We ran AM05 on α-MoSi2 (I4/mmm) and found that its calculated band gap is 0.00 eV.
When a Ta atom occupying a Mo lattice site (TaMo) in a sheet of MoO3 (25% Ta doping) is calculated with DFT (PBEsol), the calculated widest gap near the Fermi level is 1.284 eV and the calculated gap between filled and empty levels is 0.223 eV.
We ran RPBE on ZrTi2C3 (P-3m1) and found that its density of states within about 0.2 eV of the Fermi level is 0.151 states/eV per atom.
When the (11-20) surface of YAlN2 (P3m1) (6.9 Å film) is calculated with HSEsol, the ionization potential is 4.29 eV.